Calculated properties

With r2SCAN, we obtain for monoclinic Ge2N (space group P21) a volume of 18 Å³ per atom. Calculations on rhombohedral LaAgFe2O6 (space group R32) with r2SCAN yield an E_f of -1.8 eV atom⁻¹. Calculations on rhombohedral Li2GeIrO6 (space group R3) with r2SCAN (remark: the magnetic order is undecided) yield a largest site-resolved magnetic moment of 1.01 Bohr magnetons and a magnetization of 0.00 T. With r2SCAN+rVV10, we obtain for rhombohedral Pd2SnRuTe6 (space group R-3m) an E_f of -0.2 eV atom⁻¹.